Calculated properties

crystal	symmetry	system	theory	remark	result
Ca3 Cr1 N3	#63	-	DFT (r2SCAN)	-	N(E) within ~0.4 eV of E_F 0.206 states/eV per atom; spin polarisation of the electronic states near the Fermi level 59.64 %; maximum atom-resolved spin moment 0.886 μ_B
K1 Sb1 Se1 Te1	#160	-	PET-MAD-S 1.6 (machine-learned potential)	without LO-TO splitting	maximum zone-center phonon frequency (no LO-TO splitting) 164 1/cm
Br1 H1 I1 Lu1	#164	P-3m1 site ordering, fraction of unlike pairs = 15%	revPBE0	doubtful: it includes the strain energy of another functional's geometry	ΔE relative to the P-3m1 ordered structure (10% unlike pairs) 0.628 meV/atom
Hg6 S3 Se2 Te1	-	ultrathin sheet, in-plane strain: +2.4%, biaxial	SCAN	doubtful	valence band maximum below the vacuum level 5.61 eV
TiCo5	F-43m	-	mTASK	doubtful	N(E) within ~0.2 eV of E_F 0.916 states/eV per atom; spin polarisation of the electronic states near the Fermi level -50.28 %; maximum atom-resolved spin moment 2.038 μ_B
Mo1 Ta2 Ti1	#216	-	WC	doubtful: it includes the strain energy of another functional's geometry	relative energy E_rel (reference: Immm structure) 55.16 meV/atom
C6H14N2	#14	+2.25% biaxial strain in (001), no Poisson relaxation	DD-PBE0	-	computed bandgap energy 7.87 eV
Br2 Cl4 Rb2 Te1	#139	[110] axis strained uniaxially by +0.8%	RS-DDH	-	computed bandgap energy 3.87 eV